First-principles data

compound & space group & functional & density of states within about 0.2 eV of the Fermi level [states/eV per atom] & mean Fermi velocity [10⁵ m/s] \\
\hline
rock-salt InP & Fm-3m & DFT (PBEsol) & 0.539 & 7.355 \\